Compound; Space group; System; Functional; Remark; Result
polar orthorhombic (Pca21) ZrO2 with Si on 6.25% of the cation sites; -; clamped to the polar phase's (001) plane at -3% biaxial strain, in its own lowest orientation, one quasi-random Zr30Si2O64 cell; HSE06 on r2SCAN+rVV10 geometries; not checked against measurements; energy relative to the polar Pca21 film -37.5 meV per formula unit
trigonal Ba7Al13; P-3m1; cell and coordinates from the r²SCAN meta-GGA; HSE06 + Boltzmann transport with a constant mean free path; "the same calculation in r2SCAN missed its lab check; so anisotropic that a polycrystal's value can lie far from the mean"; "apparent carrier density from the size of the mean Hall coefficient at 295 K 1.19 ×10²² cm⁻³; Hall mobility at 295 K per nm of mean free path 1.52 cm²/(V s)"
a single Ir adatom on bare TiC(100); -; unreacted with the surface; RPBE; the same calculation in r2SCAN+rVV10 missed its lab check; binding energy against the free atom (positive if bound) 4.39 eV
vanadium–arsenic neutral-atom pair in isolation; -; lowest-lying state found, central collision (b = 0), energy in the centre-of-mass frame; scalar-relativistic LDA; not checked against measurements; "distance of closest approach (at 1000 eV) 0.536 Å; distance of closest approach (at 3000 eV) 0.377 Å"